Calculated properties

Q: What does PBEsol give for the band of the Si-H stretch of SiH bonded to Ge and two Si (one mode per cell) beside the reacting site before the step Si2H6(g) → Si2H5* + H* (at two bonded surface atoms (bare Si and bare Ge)) on otherwise H-covered Si(110) (1.3 nm² cell)?
A: The mean bond distance of the stretching bonds is 1.512 Å.

Task: estimate the HSE06-D3(BJ)//r²SCAN+rVV10 result for the reaction N-Ti(NH2)(NMe2)2* + NH3 → N-Ti(NH2)2(NMe2)* + HNMe2 (co-reactant's ligand exchange; following N-H* + Ti(NMe2)4 → N-Ti(NMe2)3* + HNMe2 and then N-Ti(NMe2)3* + NH3 → N-Ti(NH2)(NMe2)2* + HNMe2; the grafted Ti is bonded to one NH of the surface) on β-Si3N4(0001) functionalized with 6.0 NH2 and 6.0 NH per square nanometer (1.50 nm² cell).
Answer: vacuum-aligned lowest empty level of the slab after reaction and purge of any gaseous product -0.94 eV

Q: What does r2SCAN give for an O atom (bonded to 2 Ga and 1 Zn; 3.56 Å from the defect) at interstitial H (charge -1; as a hydroxyl; nearest metals Ga at 2.4 Å, Zn at 2.5 Å, Zn at 3.1 Å, Ga at 3.1 Å and Zn at 3.2 Å) in amorphous Ga-Zn oxide (Ga:Zn = 2:1) (remark: not checked against measurements; a learned potential made the glass; it may ionize in a larger cell; metals trap two of the electrons; without the cell's charged background, about 0.2 eV higher per unit of positive charge; with the core hole its sign may differ)?
A: The initial-state O 1s core-level binding energy shift relative to the O average in the defect-free film is -0.22 eV and the O 1s binding energy shift without final-state effects, relative to the same atom in the absence of the defect is -0.07 eV.

Task: estimate the optB86b-vdW on r²SCAN geometries result for dissolved Co in PtAl2 in Fm-3m (rich limits set by the pure elements or spontaneous vacancies, ignoring other compounds) (remark: the same calculation in r2SCAN missed its lab check).
Answer: activation energy for Al-vacancy-mediated diffusion at equilibrium under Pt-rich conditions, referenced to the most stable site 2.01 eV and activation energy for Al-vacancy-mediated diffusion at equilibrium under Al-rich conditions, referenced to the most stable site 5.98 eV

Q: What does DD-r²SCAN give for As on N's site next to interstitial Li in wurtzite GaN in P63mc (in its lowest form at each charge) (remark: the pair may not be bound; not checked against measurements)?
A: The (2+/+) level relative to the valence band maximum is 0.24 eV, the shift per unit pressure of the (+2/+1) defect level measured from the valence band edge, ET − EV is -3 meV/GPa and the pressure coefficient of the energy separation from the (+2/+1) level up to the CBM is 40 meV/GPa.

Q: What does RPBE ΔSCF on r²SCAN+rVV10 geometries give for a Cl atom (in Cl4Mo; bonded to Mo, and to 2 Ag of the surface) of the adsorbed product of the step MoCl5 → MoCl4* + Cl* on clean Ag(111) (coverage 0.87 per nm²) (remark: its lab check passed, but had no case like this; may be in another magnetic state; the product may have lower forms)?
A: The Cl 2p3/2 binding energy (referenced to the Fermi level, calibrated to one measured line) is 197.08 eV.

Task: estimate the LAK on r²SCAN geometries result for zirconium-doped P6₃mc GaN with 1.39% substitution on the gallium sublattice (6.1×10²⁰ dopant atoms/cm³) (periodic array of neutral dopants, at the undoped r2SCAN lattice, no spin-orbit coupling) (remark: the same calculation in HSE06 missed its lab check).
Answer: calculated ΔEg on doping (host-like band edges) 0.039 eV

Q: What does DD-r²SCAN give for the (Vac(Al)–S(N)) defect complex in wurtzite aluminum nitride in P63mc (net spin 3 μB at charge +1 and 2 μB at charge 0) (remark: the spin is unsure)?
A: The (+/0) level relative to the valence band maximum is 2.15 eV and the (+/0) level's depth below the conduction band minimum is 4.50 eV.

Q: What does RPBE//r²SCAN+rVV10 give for the reaction O-Zr(NEtMe)3* + O3 → O-Zr(NEtMe)2(NMeCHMe-OOOH)* (oxidant's insertion; following O-H* + Zr(NEtMe)4 → O-Zr(NEtMe)3* + HNEtMe; the grafted Zr is bonded to one O and one OH of the surface) on α-cristobalite SiO2(101) with 4.9 single Si-OH groups per nm² (1.63 nm² cell) (remark: not checked against measurements)?
A: The reaction energy from separated reactants to product is -1.55 eV.

Task: estimate the LC-ωPBE-D3(BJ)/SMD//B3LYP-D4 with no outer waters result for the aqueous conversion of [VO(C4H4O6)(OH)(H2O)2] (distorted octahedral, singlet, ligand bound by 1 alcohol O and 1 carboxyl O, protonated at alcohol O and carboxyl O) to [VO(C4H4O6)(OH)(H2O)] (octahedral, singlet, ligand bound by 1 alcohol O, 1 alcohol OH and 1 carboxyl O, protonated at carboxyl O and coordinated alcohol O) (balanced by liquid water; ligand, in any protonation state: L-tartrate) (remark: not checked against measurements).
Answer: standard Gibbs free energy change at 25 °C 1.3 kJ/mol

Q: What does r2SCAN give for tantalum in Im-3m (in shear on (123) along [-1-11], other stresses relaxed) (remark: past the first instability in r2SCAN)?
A: The τ_true at shear strain γ = 17.5% is 6.23 GPa, the τ_true at shear strain γ = 19.8% is 6.34 GPa, the τ_true at shear strain γ = 21% is 6.32 GPa, the τ_true at shear strain γ = 22.8% is 6.13 GPa and the τ_true at shear strain γ = 24.5% is 5.68 GPa.

Task: estimate the r²SCAN on HSE06 geometries result for the (Ge(La)–F(O)) defect complex in A-type lanthanum oxide (charge -1, spin 1/2, on the O site with 4 La at a mean 2.39 Å, about C1 symmetry, nucleus: O with 5 La at 2.39 to 2.85 Å, 3.44 Å from the atom with the most spin) (remark: this charge is never the stable one).
Answer: e²qQ/h for ¹⁷O 1.35 MHz and local spin population from Voronoi analysis 0.024 electrons